Simulation summary

crystal & space group & case & theory & result \\
\hline
tetragonal Y$_{2}$Cu$_{4}$Sb$_{5}$ & I4/mmm & - & HSE & formation enthalpy -0.54 eV/atom \\
CrRh2Se4 & C2/m & spins up-up-down & GGA-PBEsol & largest on-site spin moment 2.623 μB; density of states within about 0.4 eV of the Fermi energy 0.530 states/eV per atom; electron spin polarization in an energy window around E$_{F}$ 3.70 % \\